First-principles data

Within G0W0@PBEsol, Al$_{2}$Si [P6$_{3}$/mmc, #194] (start: PBEsol) is found to have a PBEsol+G0W0 quasiparticle lifetime of electrons 2 eV above the Fermi level of 11.5 fs, an inelastic mean free path λ for electrons at 2 eV from one-shot GW with a PBEsol starting point of 14.7 nm, a τ$_{h}$ at 2 eV (G₀W₀, PBEsol starting point) of 9.0 fs, a hole IMFP at 2 eV from PBEsol-based G0W0 of 11.0 nm and an inelastic mean free path λ for electrons at 5 eV from one-shot GW with a PBEsol starting point of 3.0 nm.
LiCu$_{2}$Ge [Fm$\bar{3}$m, #225] (start: PBEsol) was studied in G0W0@PBEsol, where its PBEsol+G0W0 quasiparticle lifetime of electrons 2 eV above the Fermi level equals 24.4 fs, its inelastic mean free path λ for electrons at 2 eV from one-shot GW with a PBEsol starting point equals 17.3 nm, its τ$_{h}$ at 2 eV (G₀W₀, PBEsol starting point) equals 11.9 fs, its hole IMFP at 2 eV from PBEsol-based G0W0 equals 5.2 nm and its inelastic mean free path λ for electrons at 5 eV from one-shot GW with a PBEsol starting point equals 3.4 nm.
Within G0W0@PBEsol, Fe$_{2}$CoIr [P4/mmm, #123] is found to have a PBEsol+G0W0 quasiparticle lifetime of electrons 2 eV above the Fermi level of 2.1 fs, an inelastic mean free path λ for electrons at 2 eV from one-shot GW with a PBEsol starting point of 1.2 nm, an inelastic mean free path λ for electrons at 5 eV from one-shot GW with a PBEsol starting point of 1.2 nm, a τ$_{h}$ at 2 eV (G₀W₀, PBEsol starting point) of 4.7 fs, a hole IMFP at 2 eV from PBEsol-based G0W0 of 0.8 nm and a PBEsol-based G₀W₀ electron inelastic mean free path ratio (majority over minority spin) at 2 eV of 16.4.
MnCoB2 [Pmc21] was studied in G0W0@PBEsol, where its PBEsol+G0W0 quasiparticle lifetime of electrons 2 eV above the Fermi level equals 3.2 fs, its inelastic mean free path λ for electrons at 2 eV from one-shot GW with a PBEsol starting point equals 0.9 nm, its inelastic mean free path λ for electrons at 5 eV from one-shot GW with a PBEsol starting point equals 0.5 nm, its τ$_{h}$ at 2 eV (G₀W₀, PBEsol starting point) equals 2.5 fs, its hole IMFP at 2 eV from PBEsol-based G0W0 equals 0.6 nm and its PBEsol-based G₀W₀ electron inelastic mean free path ratio (majority over minority spin) at 2 eV equals 4.1.
MgCu$_{3}$ [Pm$\bar{3}$m, #221] (start: PBEsol) was studied in G0W0@PBEsol, where its PBEsol+G0W0 quasiparticle lifetime of electrons 2 eV above the Fermi level equals 10.9 fs, its inelastic mean free path λ for electrons at 2 eV from one-shot GW with a PBEsol starting point equals 12.1 nm, its τ$_{h}$ at 2 eV (G₀W₀, PBEsol starting point) equals 22.0 fs, its hole IMFP at 2 eV from PBEsol-based G0W0 equals 3.6 nm and its inelastic mean free path λ for electrons at 5 eV from one-shot GW with a PBEsol starting point equals 2.7 nm.
FeCo$_{6}$Si$_{3}$ [P2$_{1}$/m, #11] was studied in G0W0@PBEsol, where its PBEsol+G0W0 quasiparticle lifetime of electrons 2 eV above the Fermi level equals 3.5 fs, its inelastic mean free path λ for electrons at 2 eV from one-shot GW with a PBEsol starting point equals 1.6 nm, its inelastic mean free path λ for electrons at 5 eV from one-shot GW with a PBEsol starting point equals 0.9 nm, its τ$_{h}$ at 2 eV (G₀W₀, PBEsol starting point) equals 3.4 fs, its hole IMFP at 2 eV from PBEsol-based G0W0 equals 0.3 nm and its PBEsol-based G₀W₀ electron inelastic mean free path ratio (majority over minority spin) at 2 eV equals 5.4.
Fe2CoNi [P4/mmm] was studied in G0W0@PBEsol, where its PBEsol+G0W0 quasiparticle lifetime of electrons 2 eV above the Fermi level equals 2.1 fs, its inelastic mean free path λ for electrons at 2 eV from one-shot GW with a PBEsol starting point equals 1.4 nm, its inelastic mean free path λ for electrons at 5 eV from one-shot GW with a PBEsol starting point equals 1.1 nm, its τ$_{h}$ at 2 eV (G₀W₀, PBEsol starting point) equals 3.2 fs, its hole IMFP at 2 eV from PBEsol-based G0W0 equals 0.5 nm and its PBEsol-based G₀W₀ electron inelastic mean free path ratio (majority over minority spin) at 2 eV equals 23.9.
Fe$_{8}$Co$_{3}$Au [P4/mmm, #123] (start: PBEsol) was studied in G0W0@PBEsol, where its PBEsol+G0W0 quasiparticle lifetime of electrons 2 eV above the Fermi level equals 3.3 fs, its inelastic mean free path λ for electrons at 2 eV from one-shot GW with a PBEsol starting point equals 1.0 nm, its τ$_{h}$ at 2 eV (G₀W₀, PBEsol starting point) equals 4.1 fs, its hole IMFP at 2 eV from PBEsol-based G0W0 equals 0.5 nm, its inelastic mean free path λ for electrons at 5 eV from one-shot GW with a PBEsol starting point equals 1.2 nm and its PBEsol-based G₀W₀ electron inelastic mean free path ratio (majority over minority spin) at 2 eV equals 37.6.
Within G0W0@PBEsol, Fe$_{3}$Co$_{2}$ [I4/mmm, #139] is found to have a PBEsol+G0W0 quasiparticle lifetime of electrons 2 eV above the Fermi level of 2.9 fs, an inelastic mean free path λ for electrons at 2 eV from one-shot GW with a PBEsol starting point of 1.2 nm, an inelastic mean free path λ for electrons at 5 eV from one-shot GW with a PBEsol starting point of 1.1 nm, a τ$_{h}$ at 2 eV (G₀W₀, PBEsol starting point) of 5.6 fs, a hole IMFP at 2 eV from PBEsol-based G0W0 of 0.9 nm and a PBEsol-based G₀W₀ electron inelastic mean free path ratio (majority over minority spin) at 2 eV of 24.7.
Fe$_{3}$Ni [R$\bar{3}$m, #166] was studied in G0W0@PBEsol, where its PBEsol+G0W0 quasiparticle lifetime of electrons 2 eV above the Fermi level equals 3.2 fs, its inelastic mean free path λ for electrons at 2 eV from one-shot GW with a PBEsol starting point equals 1.1 nm, its inelastic mean free path λ for electrons at 5 eV from one-shot GW with a PBEsol starting point equals 1.1 nm, its τ$_{h}$ at 2 eV (G₀W₀, PBEsol starting point) equals 2.9 fs, its hole IMFP at 2 eV from PBEsol-based G0W0 equals 0.6 nm and its PBEsol-based G₀W₀ electron inelastic mean free path ratio (majority over minority spin) at 2 eV equals 20.3.
Fe$_{2}$Rh [I4/mmm, #139] was studied in G0W0@PBEsol, where its PBEsol+G0W0 quasiparticle lifetime of electrons 2 eV above the Fermi level equals 2.6 fs, its inelastic mean free path λ for electrons at 2 eV from one-shot GW with a PBEsol starting point equals 1.2 nm, its inelastic mean free path λ for electrons at 5 eV from one-shot GW with a PBEsol starting point equals 1.3 nm, its τ$_{h}$ at 2 eV (G₀W₀, PBEsol starting point) equals 4.3 fs, its hole IMFP at 2 eV from PBEsol-based G0W0 equals 0.9 nm and its PBEsol-based G₀W₀ electron inelastic mean free path ratio (majority over minority spin) at 2 eV equals 27.4.
Within G0W0@PBEsol, Ca$_{2}$Ni$_{2}$Cd [Immm, #71] (start: PBEsol) is found to have a PBEsol+G0W0 quasiparticle lifetime of electrons 2 eV above the Fermi level of 5.0 fs, an inelastic mean free path λ for electrons at 2 eV from one-shot GW with a PBEsol starting point of 1.8 nm, a τ$_{h}$ at 2 eV (G₀W₀, PBEsol starting point) of 2.5 fs, a hole IMFP at 2 eV from PBEsol-based G0W0 of 0.3 nm and an inelastic mean free path λ for electrons at 5 eV from one-shot GW with a PBEsol starting point of 0.4 nm.
Within G0W0@PBEsol, CuAlSi [P6$_{3}$/mmc, #194] (start: PBEsol) is found to have a PBEsol+G0W0 quasiparticle lifetime of electrons 2 eV above the Fermi level of 9.2 fs, an inelastic mean free path λ for electrons at 2 eV from one-shot GW with a PBEsol starting point of 10.0 nm, a τ$_{h}$ at 2 eV (G₀W₀, PBEsol starting point) of 11.7 fs, a hole IMFP at 2 eV from PBEsol-based G0W0 of 9.6 nm and an inelastic mean free path λ for electrons at 5 eV from one-shot GW with a PBEsol starting point of 2.9 nm.
Within G0W0@PBEsol, MnCo$_{3}$ [Cmcm, #63] (start: PBEsol) is found to have a PBEsol+G0W0 quasiparticle lifetime of electrons 2 eV above the Fermi level of 3.2 fs, an inelastic mean free path λ for electrons at 2 eV from one-shot GW with a PBEsol starting point of 1.1 nm, a τ$_{h}$ at 2 eV (G₀W₀, PBEsol starting point) of 2.9 fs, a hole IMFP at 2 eV from PBEsol-based G0W0 of 0.4 nm, an inelastic mean free path λ for electrons at 5 eV from one-shot GW with a PBEsol starting point of 1.0 nm and a PBEsol-based G₀W₀ electron inelastic mean free path ratio (majority over minority spin) at 2 eV of 26.7.
Within G0W0@PBEsol, Fe2CoRh [Fm-3m] is found to have a PBEsol+G0W0 quasiparticle lifetime of electrons 2 eV above the Fermi level of 2.0 fs, an inelastic mean free path λ for electrons at 2 eV from one-shot GW with a PBEsol starting point of 1.6 nm, an inelastic mean free path λ for electrons at 5 eV from one-shot GW with a PBEsol starting point of 1.1 nm, a τ$_{h}$ at 2 eV (G₀W₀, PBEsol starting point) of 4.9 fs, a hole IMFP at 2 eV from PBEsol-based G0W0 of 0.9 nm and a PBEsol-based G₀W₀ electron inelastic mean free path ratio (majority over minority spin) at 2 eV of 18.1.
Within G0W0@PBEsol, Fe$_{2}$Zn [Cmcm, #63] (start: PBEsol) is found to have a PBEsol+G0W0 quasiparticle lifetime of electrons 2 eV above the Fermi level of 3.0 fs, an inelastic mean free path λ for electrons at 2 eV from one-shot GW with a PBEsol starting point of 1.2 nm, a τ$_{h}$ at 2 eV (G₀W₀, PBEsol starting point) of 2.8 fs, a hole IMFP at 2 eV from PBEsol-based G0W0 of 0.5 nm, an inelastic mean free path λ for electrons at 5 eV from one-shot GW with a PBEsol starting point of 1.1 nm and a PBEsol-based G₀W₀ electron inelastic mean free path ratio (majority over minority spin) at 2 eV of 18.4.